When Ni7Co2Fe3 [C2] (biaxially strained by +2% in the (001) plane, cell otherwise fixed) is calculated with mBEEF, the N(E) within ~0.4 eV of E_F is 0.541 states/eV per atom, the DOS spin polarization near E_F is -46.06 % and the largest local magnetic moment (spin contribution) is 3.096 Bohr magnetons.